DFT results

Calculations on trigonal Sn3S3Se2Te (P3m1) with HSE06+D3(BJ) yield a density of electronic states g(E) within roughly 0.2 eV on either side of the Fermi level of 0.096 states/eV per atom.